Calculated properties

According to HSE06 ΔSCF on r2SCAN geometries, a Ga atom (neighbours O at 1.87, 1.89, 1.90 and 1.93 Å; H at 1.86 Å; nearest metal In at 3.12 Å; 1.86 Å from the defect) at an O vacancy holding one H (charge -1; as H on metal; the missing O was bonded to 2 In and 1 Ga; nearest metals Ga at 1.9 Å, In at 2.1 Å, In at 2.3 Å, In at 3.2 Å and Ga at 3.3 Å) in amorphous In-Ga-O with In:Ga = 2:1 (remark: not checked against measurements; a learned potential made the glass; metals trap two of the electrons, and in HSE06 such forms are almost never as stable as charge +1; without the cell's charged background, about 0.2 eV higher per unit of positive charge) has a ΔEB(Ga 2p) with respect to the pristine-film Ga average of -0.06 eV.

According to HSE06 ΔSCF on r2SCAN geometries, a Ga atom (neighbours O at 1.84, 1.85, 1.90, 1.94 and 2.03 Å; nearest metal Zn at 2.98 Å; 2.53 Å from the defect) at interstitial H (charge +1; as a hydroxyl; nearest metals Zn at 2.4 Å, Ga at 2.5 Å, Ga at 2.5 Å, In at 2.7 Å and In at 2.8 Å) in a-In–Ga–Zn–O with cation ratio In:Ga:Zn = 1:4:1 (remark: not checked against measurements; a learned potential made the glass; without the cell's charged background, about 0.2 eV higher per unit of positive charge) has a ΔEB(Ga 2p) with respect to the pristine-film Ga average of -0.27 eV.

At the r2SCAN ΔSCF level, a Ga atom (with a share of the trapped electrons; neighbours O at 1.94, 1.96 and 1.97 Å; nearest metal Zn at 2.61 Å; 1.34 Å from the defect) at an O vacancy (charge 0; the missing O was bonded to 2 Ga and 1 Zn; nearest metals Ga at 1.3 Å, Zn at 1.9 Å, Ga at 2.7 Å, Zn at 2.8 Å and In at 3.4 Å) in a-In–Ga–Zn–O with cation ratio In:Ga:Zn = 2:1:2 (remark: not checked against measurements; a learned potential made the glass; includes a lasting rearrangement of the glass) shows a ΔEB(Ga 2p) with respect to the pristine-film Ga average of -0.39 eV.

According to LAK ΔSCF on r2SCAN geometries, a Ga atom (with a share of the trapped electrons; neighbours O at 1.89, 1.95 and 1.95 Å; nearest metal In at 2.66 Å; 1.56 Å from the defect) at an O vacancy holding one H (charge -1; as H on metal; the missing O was bonded to 1 In, 1 Ga and 1 Zn; nearest metals Ga at 1.6 Å, In at 1.9 Å, Zn at 1.9 Å, Ga at 3.2 Å and In at 3.5 Å) in melt-quenched amorphous InGaZnO4 (quench rate 3 K/ps) (remark: not checked against measurements; a learned potential made the glass; metals trap two of the electrons, and in HSE06 such forms are almost never as stable as charge +1; includes a lasting rearrangement of the glass; without the cell's charged background, about 0.2 eV higher per unit of positive charge) has a ΔEB(Ga 2p) with respect to the pristine-film Ga average of -0.17 eV.

At the r2SCAN ΔSCF level, a Ga atom (neighbours O at 1.86, 1.88, 1.94 and 2.10 Å; H at 1.63 Å; nearest metal Zn at 3.12 Å; 1.63 Å from the defect) at an O vacancy holding one H (charge +1; as H on metal; the missing O was bonded to 1 In, 2 Ga and 1 Zn; nearest metals Ga at 1.8 Å, In at 2.0 Å, Ga at 2.6 Å, Zn at 3.1 Å and Ga at 3.2 Å) in a-In–Ga–Zn–O with cation ratio In:Ga:Zn = 3:2:1 (remark: not checked against measurements; a learned potential made the glass; without the cell's charged background, about 0.2 eV higher per unit of positive charge) shows a ΔEB(Ga 2p) with respect to the pristine-film Ga average of 0.00 eV.

According to r2SCAN ΔSCF, the nearest metal to an H on metal at an O vacancy holding two H (charge +2) in amorphous Ga-Zn-O with Ga:Zn = 5:1 (remark: not checked against measurements; a learned potential made the glass; without the cell's charged background, about 0.2 eV higher per unit of positive charge) has an avg. ΔBE(Ga 2p) (8 Ga sites, vs. mean Ga BE of the defect-free film) of 0.34 eV, a ΔEB(Ga 2p) relative to the Ga average in the defect-free film (minimum of 8 Ga sites) of 0.05 eV and a Ga 2p core-level binding energy shift relative to the Ga average in the defect-free film (maximum over 8 sites where the atom is Ga) of 0.77 eV.

According to r2SCAN ΔSCF, a Ga atom (with a share of the trapped electrons; neighbours O at 1.91, 1.92 and 2.09 Å; nearest metal In at 2.82 Å; 2.26 Å from the defect) at an O vacancy holding one H (charge -1; as H on metal; the missing O was bonded to 1 In, 1 Ga and 1 Zn; nearest metals In at 1.8 Å, Zn at 2.1 Å, Ga at 2.3 Å, In at 3.2 Å and In at 3.3 Å) in a-In–Ga–Zn–O with cation ratio In:Ga:Zn = 2:3:1 (remark: not checked against measurements; a learned potential made the glass; it may ionize in a larger cell; metals trap two of the electrons, and in HSE06 such forms are almost never as stable as charge +1; includes a lasting rearrangement of the glass; without the cell's charged background, about 0.2 eV higher per unit of positive charge) has a ΔEB(Ga 2p) with respect to the pristine-film Ga average of -0.46 eV.

At the HSE06 ΔSCF on r2SCAN geometries level, a Ga atom (with a share of the trapped electrons; neighbours O at 1.87, 1.91 and 1.98 Å; nearest metal Zn at 2.37 Å; 2.91 Å from the defect) at interstitial H (charge -1; as a hydroxyl; nearest metals Zn at 2.3 Å, Zn at 2.4 Å, Zn at 2.4 Å, Zn at 2.7 Å and Ga at 2.9 Å) in amorphous Ga-Zn-O with Ga:Zn = 1:2 (remark: not checked against measurements; a learned potential made the glass; it may ionize in a larger cell; metals trap two of the electrons, and in HSE06 such forms are almost never as stable as charge +1; includes a lasting rearrangement of the glass; without the cell's charged background, about 0.2 eV higher per unit of positive charge) shows a ΔEB(Ga 2p) with respect to the pristine-film Ga average of -0.95 eV.

At the HSE06 ΔSCF on r2SCAN geometries level, the nearest metal to an H on metal at an O vacancy holding one H (charge -1; with two electrons trapped on metals) in amorphous In-Ga oxide (In:Ga = 1:1) (remark: not checked against measurements; a learned potential made the glass; without the cell's charged background, about 0.2 eV higher per unit of positive charge; some sites may ionize in a larger cell; some sites aren't minima in HSE06; some sites include a lasting rearrangement of the glass; most sites are probably less stable than at charge +1) shows an avg. ΔBE(Ga 2p) (18 Ga sites, vs. mean Ga BE of the defect-free film) of -0.14 eV, a ΔEB(Ga 2p) relative to the Ga average in the defect-free film (minimum of 18 Ga sites) of -0.78 eV, a Ga 2p core-level binding energy shift relative to the Ga average in the defect-free film (maximum over 18 sites where the atom is Ga) of 0.69 eV, an average Ga 2p BE shift for the 14 sites with 3 O and 1 H nearest neighbors (vs. the Ga mean in the defect-free film) of -0.12 eV and an average Ga 2p BE shift for the 4 sites with 4 O and 1 H nearest neighbors (vs. the Ga mean in the defect-free film) of -0.18 eV.

According to r2SCAN ΔSCF on HSE06 geometries, a Ga atom (bonded to 3 N at 1.95 to 2.07 Å and 1 Si at 2.40 Å; 1.8 Å from the defect's centre; 0.6 Å into the Al0.25Ga0.75N from the interface at the metal face (0001) of Al0.25Ga0.75N) at an N vacancy (charge -1; 1.2 Å into the amorphous Si3N4 from the interface at the metal face (0001) of Al0.25Ga0.75N) in a stack of Si3N4 on polar-face Al0.25Ga0.75N (remark: atoms' shifts narrowly missed their lab check; one small model of the interface) has a ΔBE (Ga 2p, same atom, with defect minus without) of -0.50 eV.

At the HSE06 ΔSCF on r2SCAN geometries level, sulfur on the oxygen site neighboring lithium on the gallium site (S_{O}–Li_{Ga}) in beta-gallium oxide (space group C2/m) (charge -2, on the O site with 3 Ga at 1.84 to 1.94 Å and the Ga site with 4 O at 1.84 to 1.87 Å, atom: Ga with 5 O at 1.95 to 2.13 Å and 1 S at 2.24 Å, 2.2 Å from the defect) (remark: such values missed their lab check, which had only other elements) shows a Ga 2p BE shift referenced to the same crystallographic site in the pristine host of -0.78 eV and a ΔEB(Ga 2p) relative to the perfect-crystal Ga site average of -0.82 eV.

At the LAK ΔSCF on r2SCAN geometries level, a Ga atom (neighbours O at 1.83, 1.84 and 1.89 Å; H at 1.55 Å; nearest metal Ga at 2.88 Å; 1.55 Å from the defect) at interstitial H (charge -1; as H on metal; nearest metals Ga at 1.5 Å, Ga at 2.5 Å, Ga at 2.8 Å, Ga at 3.0 Å and Ga at 3.1 Å) in amorphous Ga-Zn-O with Ga:Zn = 2:1 (remark: not checked against measurements; a learned potential made the glass; usually not the lowest form at this charge; without the cell's charged background, about 0.2 eV higher per unit of positive charge) shows a ΔEB(Ga 2p) with respect to the pristine-film Ga average of -0.51 eV.

According to r2SCAN ΔSCF on HSE06 geometries, a Ga atom (bonded to 3 N at 1.87 to 1.89 Å; 6.6 Å from the defect's centre; 1.0 Å into the GaN from the interface at the Ga face (0001) of GaN) at an O vacancy with added H (charge +3; 1.6 Å into the amorphous SiO2 from the interface at the Ga face (0001) of GaN) in a stack of SiO2 on polar-face GaN (remark: atoms' shifts narrowly missed their lab check; one small model of the interface; atoms move off their sites; the passivant doesn't stay bonded at the defect) has a Ga 2p core-level shift relative to the mean binding energy inside defect-free GaN of 1.85 eV.

At the HSE06 ΔSCF on r2SCAN geometries level, a Ga atom (neighbours O at 1.89, 1.94, 1.97 and 2.04 Å; H at 1.58 Å; nearest metal Ga at 2.96 Å; 1.58 Å from the defect) at interstitial H (charge -1; as H on metal; nearest metals Ga at 1.6 Å, Ga at 1.9 Å, Ga at 2.6 Å, Ga at 2.9 Å and Ga at 3.0 Å) in amorphous In-Ga-O with In:Ga = 1:5 (remark: not checked against measurements; a learned potential made the glass; usually not the lowest form at this charge; without the cell's charged background, about 0.2 eV higher per unit of positive charge) shows a ΔEB(Ga 2p) with respect to the pristine-film Ga average of 0.00 eV.

At the LAK ΔSCF on r2SCAN geometries level, a Ga atom (neighbours O at 1.84, 1.85 and 1.91 Å; H at 1.64 Å; nearest metal Zn at 2.71 Å; 1.64 Å from the defect) at an O vacancy holding one H (charge +1; as H on metal; the missing O was bonded to 2 In and 1 Ga; nearest metals Ga at 1.9 Å, In at 2.3 Å, In at 2.3 Å, Zn at 3.0 Å and In at 3.7 Å) in a-In–Ga–Zn–O with cation ratio In:Ga:Zn = 1:2:1 (remark: not checked against measurements; a learned potential made the glass; without the cell's charged background, about 0.2 eV higher per unit of positive charge) shows a ΔEB(Ga 2p) with respect to the pristine-film Ga average of 0.18 eV.

According to HSE06 ΔSCF on r2SCAN geometries, a Ga atom (neighbours O at 1.83, 1.84, 1.85 and 1.85 Å; nearest metal Zn at 2.90 Å; 2.33 Å from the defect) at an O vacancy (charge +2; the missing O was bonded to 1 In, 2 Ga and 1 Zn; nearest metals In at 2.0 Å, Ga at 2.3 Å, Zn at 2.4 Å, Ga at 2.4 Å and In at 2.7 Å) in a-In–Ga–Zn–O with cation ratio In:Ga:Zn = 1:3:2 (remark: not checked against measurements; a learned potential made the glass; includes a lasting rearrangement of the glass; without the cell's charged background, about 0.2 eV higher per unit of positive charge) has a ΔEB(Ga 2p) with respect to the pristine-film Ga average of 0.20 eV.